{"compound": "MgHgS2 (magnesium mercury sulfide)", "space_group": "No. 115", "system": "-3.6% biaxial strain parallel to (001)", "method": "PBEsol", "remark": "doubtful", "static relative permittivity": 13}